{"compound": "tetragonal garnet calcium metagermanate", "experiment": "CaGeO3 (triclinic, P-1): formation enthalpy -1285.3 kJ/mol (298 K)", "method": "HSE06", "ΔH_f [eV atom⁻¹]": -2.39}
{"compound": "CuBiTe2", "space_group": "R3m, No. 160", "system": "temperature: 300, bands: hse06, doping: 20", "method": "Boltzmann transport at a constant relaxation time (r²SCAN's bands fitted to HSE06's, with spin-orbit coupling)", "Seebeck coefficient at 300 K and an electron concentration of 10²⁰ cm⁻³ in the constant relaxation time approximation [uV/K]": -40, "transport effective mass of electrons for n = 10²⁰ cm⁻³ at 300 K [m_e]": 0.24, "complexity factor (n-type, 10²⁰ carriers/cm³, 300 K)": 1.3, "S (p-type, 10²⁰ cm⁻³, 300 K, constant τ) [uV/K]": 112, "conductivity effective mass at a hole concentration of 10²⁰ cm⁻³ and 300 K [m_e]": 0.39, "p-type Fermi surface complexity factor N_v*K* at 10²⁰ cm⁻³ and 300 K": 3.5}
{"compound": "Ba3Al2Sb4", "space_group": "C2/c", "system": "temperature: 900, bands: hse06, carriers: holes, doping: 19", "method": "strained cells' levels (r²SCAN, without spin-orbit coupling)", "deformation potential constant for holes [eV]": 2.0}
{"compound": "LiHf3S6", "space_group": "P-3m1", "method": "r²SCAN+rVV10, from the Fermi surface", "average unscreened plasma frequency [eV]": 2.74}
{"compound": "Tl4Al3Si3O12F", "space_group": "P-43n", "system": "(110) surface", "method": "r2SCAN", "surface energy σ [J m-2]": 0.76}
{"compound": "AlSrSiN3", "space_group": "Cc, No. 9", "method": "r²SCAN+rVV10", "K_0 [GPa]": 174}
{"compound": "Al4Cu3NdO12", "space_group": "Im-3, No. 204", "system": "temperature: 300", "method": "HSE06", "fractional four-phonon scattering rate Γ_4/Γ_tot of heat-carrying phonons at 300 K from the HSE06 Boltzmann transport equation (BTE) [%]": 2.2}
{"compound": "PtI2 (platinum(II) iodide)", "space_group": "Pnnm, No. 58", "method": "r2SCAN", "shear modulus [GPa]": 5, "modulus of elasticity [GPa]": 13}
{"compound": "TaKSb2O6 (201) surface", "space_group": "Pa-3, No. 205", "method": "r²SCAN+U", "surface energy σ [J m-2]": 0.73}
{"compound": "SnMg2As2Se", "space_group": "I-4m2, No. 119", "method": "r2SCAN", "net magnetization [Bohr magnetons per atom]": 0.00}
{"compound": "V2GaAl5", "space_group": "P4/mmm", "method": "r2SCAN", "net magnetization [Bohr magnetons per atom]": 0.00}
{"compound": "ZnSe (zinc selenide)", "experiment": "band gap 2.7 eV (zincblende, 298 K)", "method": "HSE06", "computed E_g [eV]": 2.33}